Computed values

formula, symmetry, theory, average partial charge on zirconium by Bader partitioning [e], average partial charge on carbon by Bader partitioning [e], average partial charge on phosphorus by Bader partitioning [e], average partial charge on nitrogen by Bader partitioning [e]
Zr4CP2N, P-3m1, r²SCAN, 1.83, -2.14, -1.61, -1.95